1. TaS2, sheet: r²SCAN work function 6.06 eV
2. AlCl₃, 2D sheet, both in-plane lattice constants changed by +2%: GLLB-SC (remark: doubtful) hole mass (harmonic mean over directions) 2.490 m_e